HSE predicts that NaMn3AlO8 (space group P2_1, #4) has an E_form of -2.0 eV atom⁻¹.
r²SCAN predicts that CuHfVO5 (space group P1, #1) has an E_form of -2.6 eV atom⁻¹.
r²SCAN predicts that La2Fe3Sn5 (space group Pmma) has an E_form of -0.4 eV atom⁻¹.
GGA-PBEsol predicts that K12Ti13Te26 (space group R-3, #148) has an E_form of -0.8 eV atom⁻¹.
r²SCAN+rVV10 gives chalcopyrite InAlAs2 (space group I-42d, #122) an E_form of -0.5 eV atom⁻¹.
r²SCAN predicts that K3BaY3Te7 (space group P3m1, #156) has an E_form of -1.7 eV atom⁻¹.
r²SCAN+rVV10 predicts that Bi3Sb5Te3Se9 (space group P2_1/m, #11) has an E_form of -0.3 eV atom⁻¹.
r²SCAN predicts that Ca2PtGeP4 (space group C2/c, #15) has an E_form of -0.7 eV atom⁻¹.
r²SCAN gives Hf3V7CrAl (space group P3m1, #156) an E_form of 0.0 eV atom⁻¹.
r²SCAN gives FeGa2Al (space group Cmmm, #65) an E_form of -0.1 eV atom⁻¹.
r²SCAN gives MgIn2SiN4 (space group P4_2/nnm, #134) an E_form of -0.4 eV atom⁻¹.
B3LYP gives CaSmAlTiO6 (space group Pc) an E_form of -3.5 eV atom⁻¹.
r²SCAN predicts that MgMn3Ni3Rh (space group R-3m) has an E_form of -0.3 eV atom⁻¹.
r²SCAN gives K2Na3B3 (space group Cmce, #64) an E_form of 0.0 eV atom⁻¹.
r²SCAN+U predicts that Mn2IrO6 (space group P4_2/mnm, #136) has an E_form of -1.6 eV atom⁻¹.
r²SCAN+U+rVV10 predicts that SnMo2O6 (space group P2_1/c, #14) has an E_form of -2.0 eV atom⁻¹.
r²SCAN predicts that CoGe7 (space group R-3m, #166) has an E_form of 0.1 eV atom⁻¹.
r²SCAN predicts that TiW4SiB2 (space group I4/mcm, #140) has an E_form of -0.5 eV atom⁻¹.
r²SCAN gives Rb2CuVO4 (space group P2_1/c, #14) an E_form of -2.1 eV atom⁻¹.
r²SCAN predicts that SrMg3In (space group I4/mmm, #139) has an E_form of -0.3 eV atom⁻¹.
r²SCAN+rVV10 gives LaInGa2O6 (space group C2/c) an E_form of -2.5 eV atom⁻¹.
r²SCAN+rVV10 predicts that Cr2RuSb6 (space group P2_1/c, #14) has an E_form of -0.2 eV atom⁻¹.
r²SCAN predicts that CaMo2Al20 (space group Fd-3m, #227) has an E_form of -0.2 eV atom⁻¹.
GGA-PBEsol gives CoBe3O (space group P-4m2, #115) an E_form of -1.2 eV atom⁻¹.